Simulation summary

compound & case & functional & remark & result \\
\hline
the gas-phase insertion GaF3 + SiF2 → Ga(SiF3)F2 & - & PW6B95-D3(BJ)//ωB97X-D3(BJ) & - & molar reaction enthalpy Δ$_{r}$H at T = 298 K -230.4 kJ mol⁻¹ \\
gas-phase reaction Al(N(CH3)2)(C2H5)2 → Al(N(CH3)2)(C2H5) + C2H5 & - & CCSD(T)//PBE0-D3(BJ) & not checked against measurements & enthalpy change for the reaction at 298 K 321.0 kJ mol⁻¹ \\
homogeneous gas reaction in which TaF$_{5}$ and BH$_{3}$ swap ligands to yield TaHF$_{4}$ and BH$_{2}$F & - & r²SCAN-D4//ωB97X-D3(BJ) & not checked against measurements & molar reaction enthalpy Δ$_{r}$H at T = 298 K 29.2 kJ mol⁻¹ \\
gas-phase reaction AlH2(CH3O) → AlH(CH3O) + H & - & r²SCAN-D4//PBE0-D3(BJ) & not checked against measurements & enthalpy change for the reaction at 298 K 335.8 kJ mol⁻¹ \\
protonolysis reaction SiHCl$_{3}$(g) + CH$_{3}$CH(CH$_{3}$)OH(g) → SiCl$_{3}$OCH(CH$_{3}$)$_{2}$(g) + H$_{2}$(g) & - & PW6B95-D3(BJ)//ωB97X-D3(BJ) & - & molar reaction enthalpy Δ$_{r}$H at T = 298 K -107.7 kJ mol⁻¹ \\
the gas-phase abstraction IrH(CO)4 + CH3 → Ir(CO)4 + CH4 & - & CCSD(T)//ωB97X-D3(BJ) & the same calculation in ωB97M-V missed its lab check on transition metals' reaction enthalpies; strong spin-orbit coupling is left out & molar reaction enthalpy Δ$_{r}$H at T = 298 K -124.5 kJ mol⁻¹ \\
gas-phase reaction Hf(iBu)(OMe)3 → HfH(OMe)3 + Me2C=CH2 & - & ωB97M-V//PBE0-D3(BJ) & not checked against measurements & ΔH(298 K) of reaction 99.5 kJ mol⁻¹; ΔG$_{r}$ at 298 K and 1 bar 49 kJ mol⁻¹; ΔG$_{r}$ at 500 K and 1 bar 12 kJ mol⁻¹; ΔG$_{r}$ at 700 K and 1 bar -25 kJ mol⁻¹ \\
protonolysis reaction CuCl(g) + CH$_{3}$OH(g) → Cu(CH$_{3}$O)(g) + HCl(g) & - & r²SCAN-D4//ωB97X-D3(BJ) & the same calculation in ωB97M-V missed its lab check on transition metals' reaction enthalpies & molar reaction enthalpy Δ$_{r}$H at T = 298 K 115.1 kJ mol⁻¹ \\
gas-phase reaction Al(C2H5)I2 → AlHI2 + C2H4 & - & ωB97M(2)//PBE0-D3(BJ) & the same calculation in ωB97M-V missed its lab check & enthalpy change for the reaction at 298 K 132.6 kJ mol⁻¹ \\
the gas-phase reaction VCp2 + HF → VCpF + CpH & - & PBE0-D3(BJ) & not checked against measurements & ΔH(298 K) of reaction 76.0 kJ mol⁻¹; reaction entropy ΔS$_{r}$ (298 K, 1 bar) 50 J/(mol K) \\
the gas-phase reaction Si(OEt)4 → SiH(OEt)3 + MeCHO & - & r²SCAN-D4//PBE0-D3(BJ) & not checked against measurements & ΔH(298 K) of reaction 185.7 kJ mol⁻¹ \\
the gas-phase reaction RuO4 + Si(OH)(OSiH3)3 → RuO3(OSi(OSiH3)3)(OH) & second reactant: a molecular model of a lone silanol; surface modeled: silica & r²SCAN-D4//ωB97X-D3(BJ) & not checked against measurements; a species has a lower, rearranged form & molar reaction enthalpy Δ$_{r}$H at T = 298 K 80.6 kJ mol⁻¹ \\
gas-phase reaction AlHF2 → AlF2 + H & - & PBE0-D3(BJ) & not checked against measurements & enthalpy change for the reaction at 298 K 339.2 kJ mol⁻¹; reaction entropy ΔS at T = 298 K and p = 1 bar 115 J/(mol K) \\
the gas-phase ligand exchange MoOCl4 + SiH3N(CH3)2 → MoO(N(CH3)2)Cl3 + SiH3Cl & - & PBE0-D3(BJ)//ωB97X-D3(BJ) & not checked against measurements & molar reaction enthalpy Δ$_{r}$H at T = 298 K -83.9 kJ mol⁻¹ \\
gas-phase reaction Al(C2H5)2(dmap) → Al(C2H5)2 + dmap & dmap: 1-dimethylamino-2-propoxide & CCSD(T)//PBE0-D3(BJ) & not checked against measurements & enthalpy change for the reaction at 298 K 593.6 kJ mol⁻¹ \\
the gas-phase reaction HfCp2Cl2 + NH3 → HfCpCl2(NH2) + CpH & - & CCSD(T)//PBE0-D3(BJ) & not checked against measurements & ΔH(298 K) of reaction 66.1 kJ mol⁻¹ \\
gas-phase reaction HfI4 + cyclo[OSiH2OSiH2] → Hf(OSiH2OSiH2I)I3 & second reactant: a molecular model of a siloxane ring of two Si; surface modeled: silica & r²SCAN-D4//ωB97X-D3(BJ) & not checked against measurements; the new group bends back onto the metal, which a surface may not allow; the bond is only partly broken in the product & molar reaction enthalpy Δ$_{r}$H at T = 298 K -120.6 kJ mol⁻¹ \\
gas-phase silyl group transfer between MoCl$_{4}$ and SiHCl$_{3}$ producing Mo(SiCl$_{3}$)Cl$_{3}$ and HCl & - & PBE0-D3(BJ)//ωB97X-D3(BJ) & not checked against measurements & molar reaction enthalpy Δ$_{r}$H at T = 298 K 63.9 kJ mol⁻¹ \\
gas-phase reaction between HfCl$_{4}$ and CH$_{3}$ yielding HfCl$_{3}$ and CH$_{3}$Cl by abstraction & - & r²SCAN-D4//ωB97X-D3(BJ) & the same calculation in ωB97M-V missed its lab check on transition metals' reaction enthalpies; strong spin-orbit coupling is left out & molar reaction enthalpy Δ$_{r}$H at T = 298 K 162.7 kJ mol⁻¹ \\
the gas-phase ligand exchange SiH2I2 + Zn(C2H5)2 → SiHI2CH2CH3 + ZnH(C2H5) & - & ωB97M-V//ωB97X-D3(BJ) & not checked against measurements & molar reaction enthalpy Δ$_{r}$H at T = 298 K -46.2 kJ mol⁻¹; Gibbs free energy change for the reaction at 100 °C and 1 bar -42.6 kJ mol⁻¹; Gibbs free energy change for the reaction at 200 °C and 1 bar -42.1 kJ mol⁻¹; Gibbs free energy change for the reaction at 300 °C and 1 bar -41.6 kJ mol⁻¹; Gibbs free energy change for the reaction at 400 °C and 1 bar -41.3 kJ mol⁻¹ \\
gas-phase reaction BH2(NEt2) → BH2(NHEt) + C2H4 & - & ωB97M(2)//PBE0-D3(BJ) & not checked against measurements & ΔH(298 K) of reaction 80.8 kJ mol⁻¹ \\
the gas-phase silylation WCl5 + SiH2Cl2 → W(SiHCl2)Cl4 + HCl & - & CCSD(T)//ωB97X-D3(BJ) & not checked against measurements; strong spin-orbit coupling is left out & molar reaction enthalpy Δ$_{r}$H at T = 298 K 64.0 kJ mol⁻¹ \\
gas-phase reaction BH2(NEtMe) → BH + HNEtMe & - & ωB97M(2)//PBE0-D3(BJ) & not checked against measurements & ΔH(298 K) of reaction 514.1 kJ mol⁻¹ \\
gas-phase reaction Ti(OEt)4 + H2S → Ti(OEt)3(SH) + EtOH & - & ωB97M-V//PBE0-D3(BJ) & not checked against measurements & ΔH(298 K) of reaction 31.7 kJ mol⁻¹; ΔG$_{r}$ at 298 K and 1 bar 26 kJ mol⁻¹; ΔG$_{r}$ at 500 K and 1 bar 19 kJ mol⁻¹; ΔG$_{r}$ at 700 K and 1 bar 12 kJ mol⁻¹ \\